Calculated properties

DFT-r2SCAN run on HfCrCo (Amm2), substitutional Fe impurity at the Co site (Fe_Co) (next to 2 Co, 4 Cr and 6 Hf), 1-in-12 replacement finished: substitutional energy = 0.4 eV